Simulation summary

Crystal	Space group	Theory	Remark	Result
Cu₂CdGeF₈	Cmmm	HSE06	-	calculated lowest direct bandgap 1.02 eV
ordered Hg₀.₅Cd₀.₅Se	P4̄m2	r2SCAN+rVV10	-	volume 29 Å³/atom
NaCu₃S₂	Fd3̄m	HSE06	-	calculated lowest direct bandgap 2.40 eV
CsLi2(OH)3	P21/m	PBE0	-	PBE0 band gap 6.89 eV
CuZr₃Te₆	P2₁/m	r2SCAN	-	density 6.03 g/cm3; energy above the convex hull of competing phases 43 meV per atom; cohesive energy 4.37 eV per atom; DOS(E_F) 0.31 per eV per atom
YBeCCl	Pmmn	HSE06+D3	-	calculated lowest direct bandgap 0.39 eV; density 4.09 g/cm3; energy above the convex hull of competing phases 199 meV per atom
LuCdIn2	P4/mmm	r2SCAN	-	electrical resistivity due to phonon scattering at 300 K in the direction of highest conductivity, calculated with r²SCAN 9.28 micro-ohm cm; resistivity ratio of the least conductive to the most conductive direction at the r2SCAN level 1.07; phonon-limited resistivity at 77 K from the Ziman formula (r2SCAN) 2.00 micro-ohm cm; temperature coefficient of resistivity (TCR) due to electron-phonon scattering at 300 K, calculated with r2SCAN 0.345 % per K; Drude momentum relaxation time at T = 300 K calculated with r²SCAN 15.5 fs; r2SCAN plasma frequency 5.69 eV
La₃GaO₆	Cmc2₁	HSE06	without LO-TO splitting	top zone-centre optical mode 650 cm⁻¹